[MACE-MPA-0 (machine-learned potential)] alpha-Sn: longitudinal speed of sound in a polycrystal = 3.026 km/s, transverse speed of sound in a polycrystal = 1.394 km/s, elastic Debye temperature = 141.8 K [lab value: Debye temperature 210 K (gray); Sn (white, I41/amd): longitudinal speed of sound 3.3 km/s (298 K); Sn (β-Sn (white), I41/amd): transverse speed of sound 1650 m/s (293 K)]
[HSEsol] Sn₃GeTeS₃Se₄, free-standing 2D crystal: calculated band gap = 0.92 eV
[DFT (PBEsol)] Cu [Fm-3m], (110) surface, 5.1 Å film: calculated band gap = 0.00 eV [lab value: bulk Cu (Fm-3m): band gap 0 eV (a metal, no gap)]
[DFT (PBE)] MoWGeSi₃ [Amm2, orthorhombic], (010) facet, film thickness 4.6 Å: surface energy = 2.00 J/m²
[PBE+D3(BJ)] Bi₃SbTe₆ [Cm, monoclinic], free-standing 2D crystal, 1 ML: ionization potential = 5.22 eV
[DFT (PBEsol)] Pd₅Sr [P6/mmm, hexagonal], lanthanum at the strontium position, doped with 16.7% lanthanum: density of states within about 0.4 eV of the Fermi level = 0.819 states/eV per atom
[MACE-MPA-0 (machine-learned potential)] In₄PAsSb₂ [R3m, rhombohedral], neutral arsenic-site vacancy, 32-atom cell, chemical potentials of the pure elements: defect formation energy = 1.45 eV
[DFT (LDA)] MnP, (100)-oriented slab, around 8 angstroms thick, outermost phosphorus swapped out for boron: net moment = 0.87 μB per atom
[DFT (PBEsol)] Pb₂SSe [P4/mmm, tetragonal], bromine at the sulfur position, on 1 of 8 sublattice sites: lattice constant a = 4.267 Å, lattice constant c = 6.036 Å, mean distance from the doped site to its 6 nearest neighbours = 3.193 Å, change in volume per atom = 1.356 %
[DFT (PBE)] rutile GeO2 [P42/mnm], (100) surface, 6.6 Å film: ionization potential = 8.37 eV
[hybrid DFT (HSE06)] LuYO₃ [R32, rhombohedral], neutral oxygen-site vacancy (site 2 of 2), cell size N_atoms = 30: calculated widest gap near the Fermi level = 3.304 eV, calculated gap between filled and empty levels = 2.182 eV
[PET-MAD-S 1.6 (machine-learned potential)] Co₆WTi [P4/mmm, tetragonal], hafnium at the titanium position, on 1 of 4 sublattice sites: substitution energy = 0.35 eV
[PET-MAD-S 1.6 (machine-learned potential)] Si4C [Cm], neutral Si vacancy (site 8 of 8), 30-atom cell, Si-rich: defect formation energy = 1.64 eV
[PBE0@PBE] GaN, (101̄0) facet, film thickness 5.5 Å: calculated band gap = 3.85 eV [lab value: bulk GaN (2H, P63mc): band gap 3.4 eV]
[DFT (PBE)] 6R-CaSi₂ [R3̄m, rhombohedral]: density of states within about 0.2 eV of the Fermi level = 0.169 states/eV per atom
[PET-MAD-S 1.6 (machine-learned potential)] wurtzite MgSe, (101̄0) facet, film thickness 3.7 Å: surface energy = 0.39 J/m²